Simulation summary

Calculations on MnSn2Br6 (No. 12) with HSE06 yield a theoretical least direct gap of 3.30 eV and a theoretical band gap with spin-orbit coupling of 3.20 eV.
With HSE06, we obtain for BaSc2F8 (No. 12) a theoretical least direct gap of 8.06 eV and a theoretical band gap with spin-orbit coupling of 8.03 eV.
Calculations on C12H15Cl3 (No. 2) with HSE06 yield a theoretical least direct gap of 4.40 eV and a theoretical band gap with spin-orbit coupling of 4.34 eV.
With HSE06, we obtain for C11H16O5 (No. 2) a theoretical least direct gap of 5.11 eV and a theoretical band gap with spin-orbit coupling of 5.09 eV.
Calculations on La(CN2)F (No. 11) with r2SCAN yield a theoretical least direct gap of 3.66 eV.
Calculations on BaY2Si2O7F2 (No. 2) with GW (G0W0@r2SCAN) yield a theoretical least direct gap of 8.18 eV, a quasiparticle weight at valence top of 0.79, a quasiparticle weight at conduction bottom of 0.86, a theoretical band gap with spin-orbit coupling of 8.18 eV and a theoretical least direct gap with spin-orbit coupling of 8.18 eV.
Calculations on K2ZnSn2Se6 (No. 130) with r2SCAN+rVV10 yield a theoretical least direct gap of 1.94 eV and a theoretical band gap with spin-orbit coupling of 1.83 eV. Experiment gives K2ZnSn2Se6 (tetragonal) a band gap of 1.71 eV.
With r2SCAN+U+rVV10, we obtain for RbCdMnCl5 (No. 15) a theoretical least direct gap of 3.75 eV.
Calculations on IrSCl (P3m1) with HSE06 yield a theoretical least direct gap of 2.87 eV, a theoretical band gap with spin-orbit coupling of 2.20 eV and a theoretical least direct gap with spin-orbit coupling of 2.34 eV.
Calculations on La2AuScTe5 (Cmc21) with HSE06 yield a theoretical least direct gap of 0.45 eV, a theoretical band gap with spin-orbit coupling of 0.38 eV and a theoretical least direct gap with spin-orbit coupling of 0.38 eV.
Calculations on CaAgBr4 (No. 14) with HSE06 yield a theoretical least direct gap of 1.25 eV.
With HSE06, we obtain for CdCo4O8 (No. 12) a theoretical least direct gap of 2.43 eV.
With HSE06, we obtain for AgCuI2 (No. 31) a theoretical least direct gap of 2.44 eV, a theoretical band gap with spin-orbit coupling of 2.20 eV and a theoretical least direct gap with spin-orbit coupling of 2.20 eV.
Calculations on Tl2TiS4 (No. 61) with r2SCAN+rVV10 yield a theoretical least direct gap of 1.45 eV and a theoretical band gap with spin-orbit coupling of 1.39 eV.
With HSE06, we obtain for BaSnRuO6 (No. 163) a theoretical least direct gap of 1.72 eV.
Calculations on SrGe(PO4)2 (C2/c) with GW (G0W0@r2SCAN) yield a theoretical least direct gap of 8.20 eV, a quasiparticle weight at valence top of 0.81, a quasiparticle weight at conduction bottom of 0.85, a theoretical band gap with spin-orbit coupling of 8.03 eV and a theoretical least direct gap with spin-orbit coupling of 8.20 eV.